formula & space group & functional & incompressibility [GPa] \\
\hline
Zr2Ga & I4/mcm & PBE & 108 \\